First-principles data

We ran DFT-r2SCAN on an In atom (bonded to 5 O; 3.57 Å from the defect) at interstitial H (charge +1; as a hydroxyl; nearest metals Zn at 2.4 Å, Zn at 2.5 Å, Zn at 2.7 Å, In at 3.1 Å and Ga at 3.4 Å) in amorphous InGaZnO₄ with a low mass density of 5.53 g cm⁻³ (remark: not checked against measurements; a learned potential made the glass; includes a lasting rearrangement of the glass; without the cell's charged background, about 0.2 eV higher per unit of positive charge; with the core hole its sign may differ) and found that its initial-state In 1s binding-energy shift (relative to its element's mean in the defect-free film) is 0.22 eV and its initial-state In 1s binding-energy shift (relative to the same atom without the defect) is 0.01 eV.